First-principles data

According to r2SCAN ΔSCF on r2SCAN+rVV10 geometries, a surface Ni atom (bonded to 4 Si, and to S of the adsorbate; 0.2 Å above the adsorbate-free surface's top heavy atom) beside intact adsorbed MeSH on clean (010) face of orthorhombic NiSi (Pnma, shortest axis b) (coverage 0.89 × 10¹⁴ cm⁻²) (remark: its lab check passed, but had no case like this; the thin slab distorts; the surface is metastable, as it has a lower form; at best metastable, as a reacted form is lower) has a core-level Ni 2p3/2 binding-energy shift (relative to the substrate's own line) of -0.67 eV, an initial-state part of the Ni 2p3/2 shift (relative to the substrate's own line) of -0.63 eV and a final-state (screening) part of the Ni 2p3/2 shift (relative to the substrate's own line) of -0.04 eV.